1. the gas-phase reaction [ZnMe(OiPr)]2 → 2 ZnMe(OiPr): a collision-limit estimate on ωB97M-V//PBE0-D3(BJ) (remark: not checked against measurements) log10 of the upper limit to the high-pressure-limit rate constant (s⁻¹) at 200 °C 2.0, log10 of the upper limit to the high-pressure-limit rate constant (s⁻¹) at 300 °C 5.1, log10 of the upper limit to the high-pressure-limit rate constant (s⁻¹) at 400 °C 7.2
2. NiSi in Pnma, #62, vacancy-mediated migration of copper, Si sublattice, paired with V_Si, lattice parameters b < a < c: PBEsol on r²SCAN geometries (remark: not checked against measurements) binding energy of the solute–vacancy pair (positive values mean binding) -0.16 eV